Calculated properties

With DFT (r2SCAN), we obtain for the (100) surface of Ca2IrPdZn (space group Imm2) (6.2 Å film) a WF of 3.49 eV.
With r²SCAN+D3(BJ), we obtain for neutral V_{Zn} (site 2 of 3) in Ag2CaZn9 (space group C2/m) (36-atom host supercell) an average DOS within approximately ±0.4 eV of the Fermi level of 0.264 states/eV per atom.
Calculations on a film, in (100) orientation, of Ni2PtTi2 (thickness t ≈ 10 Å (ordered-cell indices), Co substitution at the outermost Ni sites) with hybrid DFT (HSE06) yield an average DOS within approximately ±0.2 eV of the Fermi level of 0.630 states/eV per atom.
With hybrid DFT (HSE06), we obtain for Se6TeZn7 (space group Imm2) a calculated widest DOS gap near the Fermi level E_F of 1.908 eV and a calculated HOMO-LUMO energy gap ΔE_HL of 1.908 eV.
With hybrid DFT (HSE06), we obtain for an AtBaBiSr(11-20) slab (space group R3m) (10.0 Å thick film) a surface energy σ of 0.46 J/m².
With DFT (r2SCAN), we obtain for the (11-20) surface of InAuSb2 (space group P3m1) (6.4 Å film) an E_vac − E_VBM of 4.79 eV.
Calculations on In_{Ga} in Cu9Ga2Sc (space group R-3m) (1 of 8 replaced) with DFT (r2SCAN) yield an average DOS within approximately ±0.4 eV of the Fermi level of 0.457 states/eV per atom.
Calculations on neutral Cs_{K} (next to 3 Bi, 3 Cs and 3 Rb) in Bi2CsK2Rb3 (space group P3m1) (32-atom host supercell) with LC-ωPBE yield a calculated widest DOS gap near the Fermi level E_F of 4.263 eV and a calculated HOMO-LUMO energy gap ΔE_HL of 4.263 eV.
With HSE12, we obtain for a dinickel boride(001) slab (space group Pnma) (12.5 Å thick film) a calculated E_gap of 0.00 eV. When bulk Ni2B (I4/mcm) is measured, the band gap is 0 eV (metallic, no gap).
With DFT (r2SCAN), we obtain for a film, in (100) orientation, of CeCu2Si2 (ca. 8 Å thick) a calculated E_gap of 0.00 eV.
With DFT (r2SCAN), we obtain for a Co2Fe2Ni(100) slab (space group I4mm) (3.7 Å thick film) a WF of 4.05 eV.
With DFT (PBEsol), we obtain for NiSi2Ti (space group P4/nmm) a formation energy per atom of -0.68 eV per atom.